Simulation summary

Calculations on InGa3P4 (P3m1) (-1.2% biaxial strain in the (10-10) plane) with PBEsol (remark: doubtful) yield an average electronic part of the relative permittivity of 10.49 and a polarization-averaged long-wavelength refractive index of 3.239. With PBEsol, we obtain for AlNaH4 (Cmcm, orthorhombic) an average electronic part of the relative permittivity of 3.025 and a polarization-averaged long-wavelength refractive index of 1.739. With PBEsol, we obtain for Tl2ZrCl4IBr (Cm) (+3% biaxial strain in the (001) plane) an average electronic part of the relative permittivity of 4.412 and a polarization-averaged long-wavelength refractive index of 2.100. Calculations on In2Br5Cl (P1, triclinic) with r2SCAN+D4 yield an average electronic part of the relative permittivity of 3.617 and a polarization-averaged long-wavelength refractive index of 1.902. With PBEsol, we obtain for Cu3As (Pm-3m, cubic) (remark: doubtful) an average electronic part of the relative permittivity of 8.628 and a polarization-averaged long-wavelength refractive index of 2.937. Calculations on PbSrBa2Te2S2 (P2/m, monoclinic) with r²SCAN yield an average electronic part of the relative permittivity of 6.336 and a polarization-averaged long-wavelength refractive index of 2.517. With AM05, we obtain for Al2B3N5 (I-4m2, tetragonal) an average electronic part of the relative permittivity of 4.780, a polarization-averaged long-wavelength refractive index of 2.186 and a birefringence (ne − no) of -0.022. Calculations on Ca2Sr2As2S (I4/mmm, tetragonal) with PBEsol (remark: doubtful) yield an average electronic part of the relative permittivity of 9.593 and a polarization-averaged long-wavelength refractive index of 3.097. With PBEsol, we obtain for Cu2InYO4 (R-3m, rhombohedral) (1:1 superlattice) (remark: doubtful) an average electronic part of the relative permittivity of 5.383 and a polarization-averaged long-wavelength refractive index of 2.320. Calculations on MgRb2I4 (I4/mmm, tetragonal) with r²SCAN yield an average electronic part of the relative permittivity of 3.122, a polarization-averaged long-wavelength refractive index of 1.767 and a birefringence (ne − no) of -0.027. Calculations on Sc2CaSe4 (I422, tetragonal) with r²SCAN yield an average electronic part of the relative permittivity of 6.272 and a polarization-averaged long-wavelength refractive index of 2.505. With PBEsol, we obtain for K3BrCl2F6 (C2/m, monoclinic) an average electronic part of the relative permittivity of 2.126 and a polarization-averaged long-wavelength refractive index of 1.458. Calculations on TeSe3O12 (P2, monoclinic) (applied [001]–[010] shear of +4.5%) with PBEsol (remark: doubtful) yield an average electronic part of the relative permittivity of 5.081 and a polarization-averaged long-wavelength refractive index of 2.254. Calculations on VAuBeO4 (I-4, tetragonal) with LDA (remark: doubtful) yield an average electronic part of the relative permittivity of 6.582 and a polarization-averaged long-wavelength refractive index of 2.566. With AM05, we obtain for Fr2CaZnI6 (P-3m1) an average electronic part of the relative permittivity of 3.828, a polarization-averaged long-wavelength refractive index of 1.956 and a birefringence (ne − no) of 0.024. Calculations on NaAl2BiO6 (R3) with r²SCAN (remark: doubtful) yield an average electronic part of the relative permittivity of 4.462 and a polarization-averaged long-wavelength refractive index of 2.112.